Crystal  Symmetry  Case  Method  Remark  Result
diamond cubic silicon  -  Li interstitial, ground-state configuration along the migration path  HSE06  the same calculation in r2SCAN missed its lab check  isotropic principal value of the elastic dipole (positive if it expands the crystal) (charge +1, Fermi level at the valence band top) 3.8 eV
nickel (Ni)  #225  W substitutional  RPBE  this method missed its lab check  isotropic principal value of the elastic dipole (positive if it expands the crystal) 4.9 eV